Q: What does r²SCAN give for orthorhombic SiPS in Pnma?
A: The volume per atom is 21.5 Å3/atom.

Q: What does GGA-PBEsol give for TiVPt4 in Pmmm?
A: The compression modulus is 262 GPa.

Task: estimate the r²SCAN result for wurtzite BeTe.
Answer: volume per atom 22.7 Å3/atom

Q: What does DD-r²SCANH give for spinel Mg2SiO4?
A: The computed bandgap is 9.19 eV.
In experiments on Mg2SiO4 (forsterite, Pnma), the band gap is 8.7 eV (300 K, normal-incidence specular reflectance).

Task: estimate the HSE result for orthorhombic NiIr2 in Pnma.
Answer: volume per atom 13.3 Å3/atom

Q: What does DD-RSH-CAM give for hexagonal VO2F in P63/m?
A: The computed bandgap is 6.96 eV.

Q: What does r²SCAN, Reuss's bound at 300 K give for CaAl2O4-II?
A: The bulk modulus in the Reuss approximation at T = 300 K from the r2SCAN meta-GGA is 80.6 GPa.

Task: estimate the Boltzmann equation in r²SCAN+rVV10 result for ZnAlAsSe in Pmm2 (temperature: 300).
Answer: average κ_lat (r2SCAN+vdW, 300 K) 16.7 W/mK, κ_lat along the lowest-conductivity axis (T = 300 K, BTE, r²SCAN) 14.51 W/mK, max-to-min anisotropy ratio of the phonon thermal conductivity at 300 K from r²SCAN BTE calculations 1.38, mean phonon Γ/ω at 300 K (r2SCAN BTE) 0.98 % and off-diagonal share of the lattice thermal conductivity at 300 K from r2SCAN Boltzmann transport 0.28 %

Q: What does r²SCAN give for Sc2Tc3Si in P63/mmc?
A: The crystal density is 6.98 g/cm³, the formation energy with respect to competing phases is 32 meV atom⁻¹, the cohesive energy (E_coh) is 5.77 eV/atom and the DOS at the Fermi level is 0.60 per eV per atom.

Q: What does r²SCAN, from the Fermi surface give for RbKBi2O6 in Fm-3m?
A: The directionally averaged Drude plasma energy is 2.45 eV.

Q: What does r²SCAN+U give for tetragonal TiGe2O6 in P42/mnm?
A: The volume per atom is 9.7 Å3/atom.

Task: estimate the r²SCAN+rVV10 result for orthorhombic BeAl2Te4 (1 3 1) in Amm2.
Answer: surface energy γ 0.37 J/m^2

Q: What does r²SCAN give for monoclinic Ga2Se3 (2 0 -1) in C2/m?
A: The ionisation energy is 5.78 eV.

Task: estimate the HSE result for orthorhombic MnGa2GeN4 in Pmn21.
Answer: computed direct band gap 2.63 eV, computed Eg (with SOC) 2.63 eV, crystal density 5.73 g/cm³ and formation energy with respect to competing phases 21 meV atom⁻¹

Q: What does HSE give for tetragonal HgZnBe2Te4 in I-4?
A: The computed direct band gap is 2.23 eV and the computed Eg (with SOC) is 1.84 eV.

Task: estimate the r²SCAN result for tetragonal CaMg4HgSi in P4/mmm.
Answer: spectral bandwidth of optical hyperbolicity 0.00 eV, CIELAB chroma 11, lightness in CIE L*a*b* colour space 78, a* value 7, b* -8 and plasma energy (minimum over polarisation directions) 3.91 eV

Q: What does r²SCAN give for cubic Al4SiO8 in F-43m?
A: The compression modulus is 172 GPa.
Experiment gives Al4SiO8 (mullite, Pbam) a bulk modulus of 167.5 GPa (single crystal, 298 K, derived from single-crystal elastic constants, resonant ultrasound spectroscopy).

Task: estimate the HSE result for orthorhombic InSBr in Pmmn.
Answer: computed bandgap 2.78 eV

Q: What does r²SCAN give for rhombohedral Sr5Ca4MgTe10 in R-3m?
A: The volume per atom is 34.4 Å3/atom.

Task: estimate the r²SCAN result for cubic TiWRe2 in Fm-3m.
Answer: crystal density 16.58 g/cm³, formation energy with respect to competing phases -70 meV atom⁻¹, cohesive energy (E_coh) 7.33 eV/atom and DOS at the Fermi level 0.27 per eV per atom

Task: estimate the r²SCAN result for trigonal Fe2Al in P-3m1.
Answer: formation energy per atom -0.23 eV/atom

Task: estimate the r²SCAN result for monoclinic Na2ZnSn4Ge in Cc.
Answer: formation energy per atom -0.17 eV/atom

Task: estimate the B3LYP result for triclinic CaGe3Se4 in P1 (remark: without LO-TO splitting).
Answer: maximum zone-center phonon frequency (no LO-TO splitting) 199 cm^-1

Task: estimate the r²SCAN result for the (001) surface of BaGeAs8O12F6 in P2/m.
Answer: surface energy γ 0.01 J/m^2